Relaxed structures from a DFT study of these cases:
- H2 adsorbed on a full inhibitor layer of acetic acid (bound by AcOH → C2H3O2* + ½ H2; 6.8 per nm²) on bare Co(0001)
- the reaction C2H3O2* + H2 → AcOH + H* at a full inhibitor layer of acetic acid (bound by AcOH → C2H3O2* + ½ H2; 6.8 per nm²) on bare Co(0001)

They can include metastable forms and reference structures, such as a clean host or a free molecule. Learned potentials proposed many of the starting structures, and made any amorphous part.

A slab (C20Co112H32O20, net moment 202.8 μB), relaxed in r2SCAN+rVV10 with the first 56 atoms held:
184
Lattice="13.0347 0 0 -6.5174 11.2884 0 0 0 27.5" pbc="T T F"
Co 3.724 0.537 6
Co 10.242 0.537 6
Co -0.466 1.344 6
Co 6.052 1.344 6
Co 1.862 2.15 6
Co 8.38 2.15 6
Co 4.19 2.957 6
Co 10.707 2.957 6
Co 0 3.763 6
Co 6.517 3.763 6
Co 2.328 4.569 6
Co 8.845 4.569 6
Co -1.862 5.375 6
Co 4.655 5.375 6
Co 0.465 6.182 6
Co 6.983 6.182 6
Co -3.724 6.988 6
Co 2.793 6.988 6
Co -1.397 7.794 6
Co 5.121 7.794 6
Co 0.931 8.601 6
Co 7.448 8.601 6
Co -3.259 9.407 6
Co 3.259 9.407 6
Co -0.931 10.213 6
Co 5.586 10.213 6
Co -5.121 11.02 6
Co 1.397 11.02 6
Co 5.121 0.269 8.001
Co 11.638 0.269 8.001
Co 0.931 1.075 8.001
Co 7.448 1.075 8.001
Co 3.259 1.881 8.001
Co 9.776 1.881 8.001
Co -0.931 2.688 8.001
Co 5.586 2.688 8.001
Co 1.397 3.494 8.001
Co 7.914 3.494 8.001
Co 3.724 4.3 8.001
Co 10.242 4.3 8.001
Co -0.465 5.107 8.001
Co 6.052 5.107 8.001
Co 1.862 5.913 8.001
Co 8.38 5.913 8.001
Co -2.328 6.719 8.001
Co 4.19 6.719 8.001
Co 0 7.526 8.001
Co 6.517 7.526 8.001
Co -4.19 8.332 8.001
Co 2.328 8.332 8.001
Co -1.862 9.138 8.001
Co 4.655 9.138 8.001
Co 0.466 9.945 8.001
Co 6.983 9.945 8.001
Co -3.724 10.751 8.001
Co 2.793 10.751 8.001
Co -0.474 1.356 10.024
Co 1.877 2.17 10.02
Co 8.396 2.181 10.041
Co 0.458 6.204 10.04
Co 7.01 6.175 10.04
Co 2.818 6.994 10.019
Co 7.465 8.622 10.023
Co 3.281 9.433 10.045
Co 3.742 0.538 10.068
Co 10.247 0.537 10.052
Co 6.043 1.356 10.062
Co 4.218 2.982 10.052
Co 10.72 2.98 10.066
Co 0.004 3.755 10.094
Co 6.541 3.763 10.079
Co 2.333 4.555 10.063
Co 8.858 4.577 10.116
Co -1.863 5.389 10.075
Co 4.653 5.378 10.091
Co -3.7 6.983 10.074
Co -1.39 7.806 10.104
Co 5.11 7.792 10.059
Co 0.919 8.618 10.066
Co -3.227 9.437 10.05
Co -0.913 10.23 10.089
Co 5.605 10.195 10.091
Co -5.111 11.005 10.078
Co 1.412 11.013 10.066
Co 0.954 1.126 11.887
Co 7.463 1.095 11.896
Co 3.242 1.889 11.939
Co 1.892 5.943 11.894
Co 6.542 7.562 11.886
Co 2.343 8.341 11.91
Co -4.172 8.351 11.929
Co 11.68 0.268 11.962
Co 9.797 1.852 11.959
Co -0.933 2.647 12.02
Co 5.584 2.709 12.031
Co 3.693 4.283 12.02
Co -0.437 5.126 11.969
Co 6.07 5.131 11.976
Co 8.369 5.943 12.036
Co 0.029 7.528 12.036
Co 4.641 9.105 12.014
Co -1.874 9.163 12.035
Co 2.804 10.745 12.037
Co -3.735 10.77 12.033
Co 5.131 0.304 12.052
Co 7.923 3.492 12.078
Co 1.385 3.58 12.115
Co 10.262 4.315 12.053
Co -2.304 6.726 12.079
Co 4.278 6.716 12.12
Co 0.487 9.963 12.056
Co 6.967 10.023 12.144
H 9.532 1.673 13.614
O 2.089 1.835 13.645
H 10.321 1.862 13.561
O 2.545 7.118 13.562
O 7.588 8.363 13.574
O 0.513 4.479 13.765
O 5.283 5.908 13.772
O 5.958 10.941 13.805
O 5.11 0.475 14.013
O 5.57 2.655 13.998
O 10.152 4.287 14.021
O -2.018 9.093 13.967
O 0.637 10.02 14.031
O 2.705 10.852 14.049
O -0.713 2.646 14.073
O 8.058 3.512 14.064
O 3.614 4.457 14.066
O 8.106 6.258 14.066
O -2.266 6.877 14.052
O 0.392 7.337 14.075
O 4.764 9.072 14.06
O -4.089 10.953 14.053
C 2.154 0.811 14.439
C 1.566 7.165 14.417
C 7.768 7.391 14.42
C -0.171 3.676 14.509
C 4.549 5.145 14.51
C 5.309 10.09 14.524
C 5.353 1.565 14.589
C 9.106 3.933 14.622
C -2.113 8.005 14.589
C 1.646 10.467 14.624
C 1.956 6.979 15.847
C 1.842 1.092 15.875
H 0.765 1.267 15.945
C -0.286 4.066 15.948
C 7.533 7.725 15.856
H 5.897 4.658 16.033
H -0.751 5.055 15.979
C 4.91 5.119 15.963
H 2.204 5.924 15.981
H 6.463 7.901 15.985
C 5.237 10.396 15.989
H 11.265 0.077 16.106
C 5.404 1.572 16.095
C 9.134 3.96 16.127
H 2.856 7.559 16.055
C -2.011 8.081 16.089
H -4.98 8.651 16.102
C 1.599 10.565 16.128
H 2.346 2.005 16.19
H -0.949 8.144 16.335
H 8.38 0.291 16.435
H 6.4 1.887 16.413
H 0.709 4.147 16.389
H 4.983 6.135 16.351
H 6.244 10.479 16.4
H 2.125 0.254 16.508
H 5.178 0.584 16.491
H 4.696 2.303 16.484
H 9.604 3.039 16.486
H -0.888 3.35 16.502
H 8.124 4.012 16.53
H 4.19 4.544 16.541
H 9.732 4.802 16.473
H 7.855 6.911 16.502
H 1.146 7.251 16.519
H -2.491 8.99 16.452
H 4.679 9.631 16.523
H 0.609 10.308 16.496
H -2.436 7.198 16.563
H 2.341 9.894 16.563

A slab (C20Co112H32O20, net moment 202.6 μB), relaxed in r2SCAN+rVV10 with the first 56 atoms held:
184
Lattice="13.0347 0 0 -6.5174 11.2884 0 0 0 27.5" pbc="T T F"
Co 3.724 0.537 6
Co 10.242 0.537 6
Co -0.466 1.344 6
Co 6.052 1.344 6
Co 1.862 2.15 6
Co 8.38 2.15 6
Co 4.19 2.957 6
Co 10.707 2.957 6
Co 0 3.763 6
Co 6.517 3.763 6
Co 2.328 4.569 6
Co 8.845 4.569 6
Co -1.862 5.375 6
Co 4.655 5.375 6
Co 0.465 6.182 6
Co 6.983 6.182 6
Co -3.724 6.988 6
Co 2.793 6.988 6
Co -1.397 7.794 6
Co 5.121 7.794 6
Co 0.931 8.601 6
Co 7.448 8.601 6
Co -3.259 9.407 6
Co 3.259 9.407 6
Co -0.931 10.213 6
Co 5.586 10.213 6
Co -5.121 11.02 6
Co 1.397 11.02 6
Co 5.121 0.269 8.001
Co 11.638 0.269 8.001
Co 0.931 1.075 8.001
Co 7.448 1.075 8.001
Co 3.259 1.881 8.001
Co 9.776 1.881 8.001
Co -0.931 2.688 8.001
Co 5.586 2.688 8.001
Co 1.397 3.494 8.001
Co 7.914 3.494 8.001
Co 3.724 4.3 8.001
Co 10.242 4.3 8.001
Co -0.465 5.107 8.001
Co 6.052 5.107 8.001
Co 1.862 5.913 8.001
Co 8.38 5.913 8.001
Co -2.328 6.719 8.001
Co 4.19 6.719 8.001
Co 0 7.526 8.001
Co 6.517 7.526 8.001
Co -4.19 8.332 8.001
Co 2.328 8.332 8.001
Co -1.862 9.138 8.001
Co 4.655 9.138 8.001
Co 0.466 9.945 8.001
Co 6.983 9.945 8.001
Co -3.724 10.751 8.001
Co 2.793 10.751 8.001
Co 6.051 1.35 10.028
Co -0.467 1.363 10.037
Co 1.899 2.189 10.048
Co 8.399 2.159 10.028
Co 0.461 6.219 10.038
Co 2.814 7.023 10.028
Co 5.131 7.813 10.036
Co 7.463 8.597 10.03
Co 5.566 10.23 10.044
Co -5.108 11.027 10.016
Co 3.703 0.541 10.09
Co 10.253 0.548 10.072
Co 4.203 2.953 10.117
Co 10.729 2.979 10.073
Co 0.013 3.768 10.08
Co 6.525 3.775 10.08
Co 2.351 4.573 10.057
Co 8.867 4.586 10.063
Co -1.853 5.396 10.064
Co 4.671 5.363 10.074
Co 6.984 6.171 10.078
Co -3.702 6.984 10.084
Co -1.391 7.805 10.11
Co 0.942 8.612 10.11
Co -3.247 9.416 10.066
Co 3.265 9.42 10.078
Co -0.914 10.206 10.055
Co 1.417 11.002 10.062
Co 5.088 0.274 11.937
Co 0.968 1.122 11.869
Co 7.446 1.066 11.879
Co 1.912 5.953 11.872
Co 4.211 6.732 11.943
Co 6.969 9.979 11.87
Co 11.692 0.293 12.032
Co 9.792 1.918 12.002
Co -0.929 2.662 12.025
Co 5.666 2.666 12.014
Co 7.974 3.482 11.97
Co 3.724 4.278 12.048
Co 10.307 4.352 12.012
Co -0.414 5.145 11.965
Co 8.364 5.868 12.016
Co 6.529 7.527 11.967
Co -4.247 8.287 11.993
Co 2.347 8.364 12.046
Co -1.89 9.169 12.03
Co 4.686 9.157 12.008
Co -3.816 10.682 12.039
Co 2.82 10.796 12.029
Co 1.402 3.584 12.081
Co 6.034 5.074 12.09
Co -2.317 6.756 12.089
Co 0.037 7.55 12.06
Co 0.443 10.012 12.066
Co 3.312 1.839 12.182
H 4.632 6.977 13.53
H 3.838 6.761 13.562
O 1.807 1.691 13.661
O 8.794 2.563 13.699
O 0.588 4.499 13.734
O 7.637 8.09 13.714
O 4.417 0.824 13.778
O 12.027 0.056 13.981
O 6.02 2.337 14.042
O -0.759 2.749 14.033
O 10.186 4.274 14.007
O 8.192 5.955 14.014
O -2.385 6.996 14.049
O 0.261 7.343 14.036
O 2.32 8.195 14.04
O -2.013 9.198 13.972
O 4.928 9.189 13.967
O 0.511 10.478 14.018
O -4.43 10.794 14.048
O 2.686 11.004 13.987
O 3.698 4.211 14.054
O 5.775 5.045 14.089
C 1.86 0.66 14.446
C 9.394 3.431 14.447
C 5.246 1.477 14.502
C -0.147 3.734 14.474
C 7.789 7.038 14.455
C 1.344 7.63 14.604
C -2.195 8.115 14.59
C 5.229 10.257 14.557
C 1.609 10.751 14.584
C 4.732 4.629 14.653
C 1.587 0.955 15.886
C 9.076 3.372 15.906
C -0.268 4.125 15.911
H -0.78 5.091 15.933
C 7.41 7.189 15.892
H 6.336 7.387 15.93
H 0.511 1.119 15.976
C 5.214 1.166 15.967
H 7.992 3.321 16.018
H 2.021 6.217 15.998
C 1.543 7.201 16.033
H 5.192 0.083 16.089
C -2.186 8.202 16.093
C 5.299 10.218 16.06
C 1.638 10.799 16.088
H 2.083 1.883 16.169
C 4.693 4.68 16.159
H 9.507 2.459 16.324
H 7.917 8.054 16.321
H 8.147 0.554 16.406
H 4.292 1.569 16.388
H 9.479 4.242 16.42
H 0.72 4.257 16.353
H -1.19 8.516 16.411
H -2.888 8.975 16.413
H 4.693 9.398 16.441
H 6.336 10.046 16.356
H 2.561 10.35 16.447
H 1.895 0.132 16.528
H 6.064 1.605 16.484
H -0.844 3.387 16.466
H 3.866 4.091 16.55
H 4.559 5.72 16.468
H 7.641 6.286 16.451
H -2.437 7.246 16.549
H 0.775 10.292 16.514
H 4.974 11.169 16.48
H 5.641 4.333 16.571
H 0.598 7.099 16.562
H 2.212 7.884 16.553

A slab (C20Co112H30O20, net moment 202.9 μB), relaxed in r2SCAN+rVV10 with the first 56 atoms held:
182
Lattice="13.0347 0 0 -6.5174 11.2884 0 0 0 27.5" pbc="T T F"
Co 3.724 0.537 6
Co 10.242 0.537 6
Co -0.466 1.344 6
Co 6.052 1.344 6
Co 1.862 2.15 6
Co 8.38 2.15 6
Co 4.19 2.957 6
Co 10.707 2.957 6
Co 0 3.763 6
Co 6.517 3.763 6
Co 2.328 4.569 6
Co 8.845 4.569 6
Co -1.862 5.375 6
Co 4.655 5.375 6
Co 0.465 6.182 6
Co 6.983 6.182 6
Co -3.724 6.988 6
Co 2.793 6.988 6
Co -1.397 7.794 6
Co 5.121 7.794 6
Co 0.931 8.601 6
Co 7.448 8.601 6
Co -3.259 9.407 6
Co 3.259 9.407 6
Co -0.931 10.213 6
Co 5.586 10.213 6
Co -5.121 11.02 6
Co 1.397 11.02 6
Co 5.121 0.269 8.001
Co 11.638 0.269 8.001
Co 0.931 1.075 8.001
Co 7.448 1.075 8.001
Co 3.259 1.881 8.001
Co 9.776 1.881 8.001
Co -0.931 2.688 8.001
Co 5.586 2.688 8.001
Co 1.397 3.494 8.001
Co 7.914 3.494 8.001
Co 3.724 4.3 8.001
Co 10.242 4.3 8.001
Co -0.465 5.107 8.001
Co 6.052 5.107 8.001
Co 1.862 5.913 8.001
Co 8.38 5.913 8.001
Co -2.328 6.719 8.001
Co 4.19 6.719 8.001
Co 0 7.526 8.001
Co 6.517 7.526 8.001
Co -4.19 8.332 8.001
Co 2.328 8.332 8.001
Co -1.862 9.138 8.001
Co 4.655 9.138 8.001
Co 0.466 9.945 8.001
Co 6.983 9.945 8.001
Co -3.724 10.751 8.001
Co 2.793 10.751 8.001
Co -0.467 1.357 10.025
Co 1.877 2.17 10.029
Co 8.396 2.161 10.024
Co 0.463 6.205 10.042
Co 7.003 6.18 10.039
Co 2.818 6.998 10.023
Co 7.466 8.618 10.035
Co 3.28 9.437 10.049
Co 3.739 0.532 10.067
Co 10.248 0.546 10.059
Co 6.041 1.356 10.065
Co 4.218 2.974 10.059
Co 10.723 2.978 10.071
Co 0.008 3.756 10.098
Co 6.526 3.768 10.058
Co 2.334 4.553 10.065
Co 8.866 4.589 10.07
Co -1.854 5.394 10.067
Co 4.645 5.381 10.095
Co -3.698 6.988 10.082
Co -1.387 7.807 10.105
Co 5.11 7.794 10.072
Co 0.923 8.621 10.071
Co -3.233 9.429 10.061
Co -0.914 10.227 10.095
Co 5.598 10.197 10.086
Co -5.113 11.006 10.076
Co 1.412 11.008 10.068
Co 0.958 1.12 11.9
Co 7.447 1.072 11.889
Co 3.252 1.879 11.944
Co 1.903 5.945 11.894
Co 6.553 7.561 11.906
Co 2.346 8.343 11.921
Co 11.659 0.291 11.968
Co 9.771 1.91 11.995
Co -0.949 2.631 12.02
Co 5.622 2.72 12.046
Co 7.94 3.487 11.961
Co 3.699 4.261 12.025
Co 10.283 4.333 12.017
Co -0.432 5.124 11.975
Co 6.07 5.123 11.975
Co 8.359 5.892 12.021
Co 0.03 7.529 12.031
Co -4.194 8.326 11.966
Co 4.639 9.102 12.024
Co -1.867 9.169 12.041
Co -3.744 10.748 12.029
Co 2.827 10.782 12.035
Co 5.117 0.314 12.052
Co 1.381 3.582 12.132
Co -2.313 6.737 12.08
Co 4.281 6.705 12.137
Co 0.498 9.968 12.074
Co 6.958 10.027 12.114
O 2.036 1.795 13.628
O 2.525 7.11 13.591
O 8.733 2.523 13.713
O 7.626 8.2 13.655
O 0.477 4.431 13.798
O 5.255 5.891 13.803
O 6.013 10.898 13.775
O 5.075 0.551 14.009
O 5.84 2.65 14.042
O 10.129 4.237 14.013
O 8.073 6.046 14.046
O -1.97 9.103 13.973
O 0.706 10.084 14.047
O 2.759 10.966 14.017
O -0.783 2.606 14.055
O 3.65 4.362 14.067
O -2.326 6.9 14.053
O 0.362 7.342 14.061
O 4.762 9.071 14.068
O -4.075 10.928 14.056
C 2.175 0.787 14.437
C 1.526 7.139 14.422
C 7.77 7.178 14.445
C 9.324 3.401 14.453
C -0.227 3.621 14.514
C 4.535 5.106 14.527
C 5.366 10.063 14.516
C 5.477 1.579 14.608
C -2.121 8.02 14.592
C 1.734 10.532 14.614
C 1.97 1.101 15.885
C 8.978 3.39 15.908
H 2.098 5.818 15.942
C 1.867 6.882 15.854
C 7.534 7.453 15.895
H 0.909 1.314 16.034
H 7.893 3.475 15.996
C -0.377 3.985 15.959
H -0.854 4.968 15.997
C 4.833 5.117 15.996
H 6.476 7.693 16.021
C 5.381 10.358 15.984
H 11.462 0.059 16.133
C 5.542 1.517 16.113
H 2.526 2.005 16.14
H 5.847 4.735 16.132
H 2.763 7.44 16.125
C -2.024 8.092 16.092
C 1.76 10.526 16.121
H 8.108 8.33 16.195
H 9.276 2.435 16.347
H -0.97 8.232 16.342
H 6.413 10.39 16.336
H 6.584 1.598 16.427
H 0.605 4.067 16.428
H 9.467 4.213 16.424
H 4.811 6.139 16.373
H 8.662 0.188 16.494
H 2.276 0.268 16.514
H 5.129 0.577 16.469
H 5.005 2.359 16.55
H -0.986 3.253 16.484
H 4.127 4.499 16.545
H 7.797 6.592 16.506
H 1.035 7.129 16.509
H -2.565 8.966 16.457
H 4.819 9.613 16.543
H 2.446 9.747 16.458
H 0.769 10.331 16.524
H -2.394 7.182 16.561

A slab (C20Co112H30O20, net moment 202.8 μB), relaxed in r2SCAN+rVV10 with the first 56 atoms held:
182
Lattice="13.0347 0 0 -6.5174 11.2884 0 0 0 27.5" pbc="T T F"
Co 3.724 0.537 6
Co 10.242 0.537 6
Co -0.466 1.344 6
Co 6.052 1.344 6
Co 1.862 2.15 6
Co 8.38 2.15 6
Co 4.19 2.957 6
Co 10.707 2.957 6
Co 0 3.763 6
Co 6.517 3.763 6
Co 2.328 4.569 6
Co 8.845 4.569 6
Co -1.862 5.375 6
Co 4.655 5.375 6
Co 0.465 6.182 6
Co 6.983 6.182 6
Co -3.724 6.988 6
Co 2.793 6.988 6
Co -1.397 7.794 6
Co 5.121 7.794 6
Co 0.931 8.601 6
Co 7.448 8.601 6
Co -3.259 9.407 6
Co 3.259 9.407 6
Co -0.931 10.213 6
Co 5.586 10.213 6
Co -5.121 11.02 6
Co 1.397 11.02 6
Co 5.121 0.269 8.001
Co 11.638 0.269 8.001
Co 0.931 1.075 8.001
Co 7.448 1.075 8.001
Co 3.259 1.881 8.001
Co 9.776 1.881 8.001
Co -0.931 2.688 8.001
Co 5.586 2.688 8.001
Co 1.397 3.494 8.001
Co 7.914 3.494 8.001
Co 3.724 4.3 8.001
Co 10.242 4.3 8.001
Co -0.465 5.107 8.001
Co 6.052 5.107 8.001
Co 1.862 5.913 8.001
Co 8.38 5.913 8.001
Co -2.328 6.719 8.001
Co 4.19 6.719 8.001
Co 0 7.526 8.001
Co 6.517 7.526 8.001
Co -4.19 8.332 8.001
Co 2.328 8.332 8.001
Co -1.862 9.138 8.001
Co 4.655 9.138 8.001
Co 0.466 9.945 8.001
Co 6.983 9.945 8.001
Co -3.724 10.751 8.001
Co 2.793 10.751 8.001
Co 10.256 0.534 10.034
Co -0.468 1.356 10.017
Co 1.891 2.165 10.029
Co 8.381 2.179 10.023
Co 10.731 2.987 10.048
Co 2.338 4.569 10.044
Co 0.461 6.199 10.046
Co 7.008 6.175 10.042
Co 2.818 7.002 10.025
Co 7.467 8.616 10.035
Co 3.281 9.432 10.044
Co 3.736 0.549 10.104
Co 6.035 1.354 10.067
Co 4.208 2.969 10.071
Co -0.002 3.761 10.068
Co 6.533 3.764 10.073
Co 8.859 4.573 10.108
Co -1.863 5.393 10.078
Co 4.651 5.377 10.091
Co -3.701 6.982 10.076
Co -1.39 7.805 10.102
Co 5.114 7.797 10.062
Co 0.917 8.62 10.071
Co -3.226 9.432 10.062
Co -0.918 10.231 10.093
Co 5.609 10.194 10.092
Co -5.105 10.995 10.072
Co 1.408 11.011 10.065
Co 0.943 1.117 11.863
Co 7.459 1.091 11.891
Co 9.796 1.883 11.885
Co 1.899 5.956 11.901
Co 6.548 7.558 11.9
Co 2.341 8.362 11.924
Co 11.673 0.269 11.963
Co 3.188 1.899 12.037
Co -0.931 2.624 12.015
Co 5.584 2.714 12.033
Co 1.385 3.572 12.007
Co 3.683 4.285 12.017
Co 10.281 4.295 12.047
Co -0.434 5.114 11.983
Co 6.069 5.122 11.976
Co 8.368 5.902 12.029
Co 0.022 7.511 12.029
Co -4.173 8.331 11.951
Co 4.627 9.119 12.02
Co -1.855 9.162 12.042
Co -3.727 10.764 12.045
Co 2.824 10.814 12.023
Co 5.15 0.297 12.068
Co 7.941 3.46 12.069
Co -2.315 6.72 12.08
Co 4.288 6.725 12.113
Co 0.52 9.952 12.072
Co 6.971 10.014 12.142
O 2.53 7.122 13.572
O 7.585 8.243 13.611
O 0.549 4.398 13.727
O 5.285 5.93 13.77
O 6.005 10.906 13.788
O 2.577 1.807 13.948
O 5.266 0.475 14.029
O -0.655 2.545 14.036
O 5.594 2.682 13.994
O 8.221 3.203 14.018
O 10.227 4.188 14.004
O 3.606 4.487 14.044
O -1.918 9.082 13.975
O 0.84 9.969 14.041
O -4.058 10.859 14.011
O 2.682 11.233 13.986
O 8.102 6.118 14.056
O -2.316 6.885 14.051
O 0.366 7.294 14.055
O 4.673 9.136 14.063
C 1.54 7.164 14.414
C 7.774 7.249 14.432
C -0.064 3.545 14.48
C 4.534 5.172 14.5
C 5.31 10.105 14.519
C 2.397 0.702 14.551
C 5.439 1.586 14.594
C 9.243 3.675 14.592
C -2.085 7.999 14.592
C 1.741 10.642 14.597
C -0.026 3.835 15.946
C 1.91 7.018 15.853
C 7.558 7.563 15.876
C 2.031 0.786 16.006
C 4.859 5.157 15.961
H 2.173 5.971 16.02
H 6.495 7.769 16.019
C 5.294 10.402 15.986
H 11.411 0.12 16.125
H 0.966 1.02 16.061
C 5.486 1.611 16.098
C 9.306 3.587 16.092
H 5.865 4.744 16.066
H -0.448 4.83 16.102
H 2.794 7.621 16.064
C -1.982 8.069 16.092
H 8.105 8.471 16.131
C 1.718 10.731 16.101
H 1.015 3.852 16.277
H -0.94 8.286 16.336
H 8.583 0.422 16.428
H 6.496 1.885 16.412
H 9.82 2.659 16.363
H 4.87 6.174 16.354
H 6.313 10.392 16.371
H 5.223 0.639 16.509
H 2.577 1.592 16.493
H 4.808 2.377 16.472
H -0.588 3.094 16.509
H 8.304 3.567 16.519
H 9.879 4.423 16.49
H 4.148 4.547 16.514
H 7.865 6.732 16.507
H 1.083 7.292 16.503
H -2.58 8.901 16.466
H 4.687 9.679 16.526
H 2.401 9.982 16.507
H 0.717 10.53 16.475
H -4.301 11.127 16.51
H -2.285 7.133 16.558

A slab (C18Co112H28O18, net moment 202.8 μB), relaxed in r2SCAN+rVV10 with the first 56 atoms held:
176
Lattice="13.0347 0 0 -6.5174 11.2884 0 0 0 27.5" pbc="T T F"
Co 3.724 0.538 6
Co 10.242 0.538 6
Co -0.466 1.344 6
Co 6.052 1.344 6
Co 1.862 2.15 6
Co 8.38 2.15 6
Co 4.19 2.956 6
Co 10.707 2.956 6
Co 0 3.763 6
Co 6.517 3.763 6
Co 2.328 4.569 6
Co 8.845 4.569 6
Co -1.862 5.375 6
Co 4.655 5.375 6
Co 0.466 6.182 6
Co 6.983 6.182 6
Co -3.724 6.988 6
Co 2.793 6.988 6
Co -1.397 7.794 6
Co 5.121 7.794 6
Co 0.931 8.601 6
Co 7.448 8.601 6
Co -3.259 9.407 6
Co 3.259 9.407 6
Co -0.931 10.213 6
Co 5.586 10.213 6
Co -5.121 11.02 6
Co 1.397 11.02 6
Co 5.121 0.269 8.001
Co 11.638 0.269 8.001
Co 0.931 1.075 8.001
Co 7.448 1.075 8.001
Co 3.259 1.881 8.001
Co 9.776 1.881 8.001
Co -0.931 2.688 8.001
Co 5.586 2.688 8.001
Co 1.397 3.494 8.001
Co 7.914 3.494 8.001
Co 3.724 4.3 8.001
Co 10.242 4.3 8.001
Co -0.466 5.107 8.001
Co 6.052 5.107 8.001
Co 1.862 5.913 8.001
Co 8.38 5.913 8.001
Co -2.328 6.719 8.001
Co 4.19 6.719 8.001
Co 0 7.526 8.001
Co 6.517 7.526 8.001
Co -4.19 8.332 8.001
Co 2.328 8.332 8.001
Co -1.862 9.138 8.001
Co 4.655 9.138 8.001
Co 0.466 9.945 8.001
Co 6.983 9.945 8.001
Co -3.724 10.751 8.001
Co 2.793 10.751 8.001
Co 10.265 0.546 10.016
Co -0.474 1.353 10.044
Co 1.886 2.169 10.04
Co 2.337 4.572 10.037
Co 7.006 6.178 10.047
Co 2.826 6.997 10.031
Co 0.938 8.601 10.031
Co 7.466 8.617 10.036
Co 3.289 9.426 10.032
Co -0.937 10.22 10.039
Co 1.406 11.044 10.033
Co 3.725 0.562 10.083
Co 6.062 1.368 10.084
Co 8.376 2.173 10.064
Co 4.208 2.967 10.07
Co 10.715 2.982 10.069
Co -0.014 3.761 10.062
Co 6.532 3.765 10.076
Co 8.85 4.572 10.107
Co -1.872 5.387 10.087
Co 4.652 5.382 10.095
Co 0.459 6.198 10.056
Co -3.698 6.984 10.084
Co -1.384 7.795 10.109
Co 5.117 7.809 10.077
Co -3.234 9.428 10.067
Co 5.603 10.206 10.121
Co -5.103 10.998 10.074
Co 0.94 1.121 11.879
Co 9.762 1.861 11.947
Co 1.901 5.956 11.907
Co 6.556 7.562 11.911
Co 2.359 8.376 11.924
Co 0.505 9.927 11.897
Co 2.8 10.745 11.947
Co 5.151 0.251 11.977
Co 11.642 0.285 12.049
Co 7.444 1.019 12.029
Co -0.924 2.655 12.021
Co 5.554 2.721 12.039
Co 1.379 3.582 11.98
Co 3.681 4.286 12.009
Co -0.436 5.132 11.992
Co 6.07 5.122 11.98
Co 8.376 5.903 12.029
Co 0.053 7.54 12.05
Co -4.172 8.338 11.959
Co -1.837 9.166 12.029
Co -3.699 10.773 12.049
Co 3.202 1.89 12.053
Co 7.928 3.451 12.067
Co 10.269 4.288 12.051
Co -2.301 6.741 12.099
Co 4.295 6.723 12.136
Co 4.64 9.119 12.05
Co 6.974 10.03 12.129
H 10.165 0.556 13.004
O 2.572 7.09 13.553
O 7.613 8.243 13.626
O 6.376 0.479 13.709
O 0.556 4.45 13.727
O 5.298 5.91 13.794
O 6.17 10.876 13.835
O 2.574 1.799 13.951
O -0.635 2.59 14.05
O 8.189 3.232 14.038
O 10.206 4.2 14.013
O 3.634 4.444 14.029
O -1.744 9.165 13.986
O -3.878 10.853 14.045
O 5.533 2.511 14.055
O 8.123 6.115 14.059
O -2.303 7 14.073
O 0.456 7.469 14.113
O 4.681 9.229 14.1
C 1.629 7.242 14.434
C 7.786 7.242 14.439
C 5.966 1.431 14.484
C -0.03 3.585 14.487
C 4.577 5.101 14.499
C 2.5 0.695 14.573
C 9.215 3.707 14.606
C -2.011 8.102 14.609
C 5.378 10.161 14.553
C 6.024 1.141 15.95
C 4.959 4.964 15.94
C 2.053 7.12 15.86
C 7.531 7.539 15.881
C 2.198 0.778 16.045
C 0.059 3.854 15.956
H 5.989 4.599 15.967
H 2.334 6.08 16.04
H 2.939 7.737 16.019
H 6.464 7.744 15.995
C 5.288 10.537 16.001
H 5.476 0.216 16.145
H 11.551 0.31 16.059
C 9.275 3.644 16.109
H -0.353 4.848 16.143
C -1.965 8.177 16.112
H 7.065 0.968 16.229
H 1.157 1.091 16.156
H 1.111 3.863 16.247
H 8.074 8.441 16.165
H 9.824 2.743 16.398
H 4.301 4.26 16.445
H 4.935 5.935 16.435
H -0.933 8.373 16.41
H 2.825 1.538 16.512
H 5.613 1.964 16.53
H -0.486 3.107 16.528
H 8.274 3.59 16.535
H 9.815 4.508 16.492
H 7.818 6.7 16.511
H 1.251 7.405 16.536
H -2.57 9.018 16.455
H 4.54 9.94 16.517
H 6.263 10.41 16.475
H -4.177 11.103 16.53
H -2.31 7.25 16.565
